Simulation summary

Crystal, Space group, System, Functional, Remark, Result, lab value
CrMoN2, Pmm2, -1% biaxial strain in the (001) plane, GGA-PBE, -, cell volume per atom 9.0 A^3/atom, -
4H-Au, P63/mmc, +0.75% uniaxial strain along [0001], GGA-PBEsol, -, a 2.880 Å; unit cell dimension c 9.646 Å; density 18.88 g/cc; average nearest-neighbor distance ⟨d_NN⟩ 2.880 Å; shortest Au–X distance (X in the first shell) 2.880 Å; maximum first-shell bond length around gold 2.929 Å, unstrained Au (Fm-3m): density = 19.3 g/cm³ (pure)
lithium indium aluminum sulfide Li₂InAlS₄, #82, -, PET-MAD-S 1.6 (machine-learned potential), -, Hill-averaged shear modulus G_H 21.14 GPa; Hill Young's modulus E_H 54.61 GPa; c11 60.04 GPa; c12 29.86 GPa; c13 37.95 GPa; c33 63.95 GPa, -
diamond-cubic Ge, Fd-3m, -, SevenNet-l3i5 (machine-learned potential), without LO-TO splitting, top zone-centre optical mode 224 1/cm, "highest zone-centre phonon = 301 cm⁻¹ (diamond type, Raman scattering)"
tin oxide SnO₂, #154, -, PBE0, -, calculated E_g 4.14 eV, SnO2 (P42/mnm): band gap = 3.6 eV (n-type)
YGa3B3, R3m, -, MACE-MPA-0 (machine-learned potential), -, lowest ω_opt(Γ) (< 0 if imaginary) -67.81 1/cm, -
Na-Mg-Nd-Hg compound NaMgNdHg, #216, -, GGA-PBEsol, not the ground state; without LO-TO splitting, top zone-centre optical mode 191 1/cm, -
Ni-Pd-Sn compound Ni₂PdSn, #216, -, MACE-MPA-0 (machine-learned potential), -, formation energy from the elements -0.19 eV/atom, -
Ta-W-Mo compound Ta₃WMo₂, #38, -, EAM (force field), -, cell volume per atom 16.7 A^3/atom, -
indium scandium oxide InScO₃, #161, at 15 GPa, GGA-PBEsol, -, electron effective mass 0.41 m_0, -
AlB₅N₆, #8, -, GGA-PBEsol, -, calculated smallest direct gap 5.425 eV, -
NiPSe₃, #12, on the lattice of NiPS3, GGA-PBE, -, electronic DOS in a window of about ±0.2 eV centered on the Fermi energy 0.173 states/eV per atom; largest single-site spin moment (m_max) 0.911 μ_B, -
Ni₃Mn₃AsP₂, #174, -, GGA-PBEsol, not the ground state, electronic DOS in a window of about ±0.2 eV centered on the Fermi energy 0.684 states/eV per atom; spin polarisation in the vicinity of the Fermi level -46.40 %; largest single-site spin moment (m_max) 2.476 μ_B, -
Zr₁₀SiAsSb₆, #162, +1% uniaxial strain along [0001], DFT-LDA, -, mean ε_trans -0.235 %, -
rubidium potassium niobium oxide RbKNb₂O₆, #123, +0.8% uniaxial strain along [001], SevenNet-l3i5 (machine-learned potential), -, E(ε) − E(0) 0.914 meV/atom; uniaxial stress (tension positive) 2.670 GPa, -
LiPF₆, #148, -, GW (G₀W₀@PBE), -, calculated E_g 12.99 eV, -